Computed values

cubic boron nitride, O_{N}-V_{B}, charge -1, spin 1/2, about Cs symmetry, nucleus: N with 4 B at 1.56 to 1.59 Å, 2.44 Å from the atom with the most spin by r2SCAN on HSE06 geometries (remark: in a test radical the isotropic part was over 25% off the all-electron value) → isotropic ¹⁴N hyperfine coupling a 7.50 MHz, axial ¹⁴N hyperfine coupling b (A∥ = a + 2b) 2.34 MHz
w-aluminum nitride, Tc_{Al} center, charge +2, spin 1, about C3v symmetry, nucleus: N with 1 Tc at 1.94 Å and 3 Al at 1.96 Å, 1.94 Å from the atom with the most spin by DD-PBE0 on HSE06 geometries → isotropic ¹⁴N hyperfine coupling a -1.00 MHz, axial ¹⁴N hyperfine coupling b (A∥ = a + 2b) -1.86 MHz, quadrupole coupling eQVzz/h of ¹⁴N 1.49 MHz, net spin on the atom (in its Voronoi cell) 0.106 electrons
zircon-type hafnium silicate, N_{O}-Si_{Hf}, charge 0, spin 1/2, about Cs symmetry, nucleus: N with 2 Si at 1.78 to 1.93 Å and 1 Hf at 2.41 Å, part of the defect and with the most spin by r2SCAN on HSE06 geometries (remark: in a test radical the isotropic part was over 25% off the all-electron value) → isotropic ¹⁴N hyperfine coupling a 58.9 MHz, axial ¹⁴N hyperfine coupling b (A∥ = a + 2b) 40.4 MHz
β-silicon nitride (space group P6_3/m), Se_{N} center, charge +2, spin 1/2, on the N site with 3 Si at a mean 1.73 Å, about C3h symmetry, nucleus: N with 3 Si at 1.73 Å, 5.76 Å from the atom with the most spin, mean of 2 alike by hybrid DFT (HSE06) → isotropic ¹⁴N hyperfine coupling a 0.73 MHz, axial ¹⁴N hyperfine coupling b (A∥ = a + 2b) 0.72 MHz, quadrupole coupling eQVzz/h of ¹⁴N -2.10 MHz, field-gradient asymmetry η 0.00, net spin on the atom (in its Voronoi cell) 0.012 electrons, net p spin on the atom (in its PAW sphere) 0.009 electrons
monoclinic hafnium oxide, Zr_{Hf}-N_{i}, charge 0, spin 1/2, about C1 symmetry, nucleus: N with 1 O at 1.38 Å, 2 Hf at 2.18 to 2.21 Å and 1 Zr at 2.73 Å, part of the defect and with the most spin by DD-PBE0 on HSE06 geometries (remark: this charge is never the stable one) → isotropic ¹⁴N hyperfine coupling a 22.6 MHz, axial ¹⁴N hyperfine coupling b (A∥ = a + 2b) 37.1 MHz, quadrupole coupling eQVzz/h of ¹⁴N -6.21 MHz, net spin on the atom (in its Voronoi cell) 0.691 electrons
wurtzite gallium nitride (space group P6_3mc), Fe_{Ga}-F_{i}, charge -1, spin 5/2, about Cs symmetry, nucleus: N with 3 Ga at 1.90 to 1.99 Å and 1 Fe at 2.04 Å, 2.04 Å from the atom with the most spin, mean of 2 alike by r2SCAN on HSE06 geometries (remark: in a test radical the isotropic part was over 25% off the all-electron value) → isotropic ¹⁴N hyperfine coupling a 7.12 MHz, axial ¹⁴N hyperfine coupling b (A∥ = a + 2b) 1.44 MHz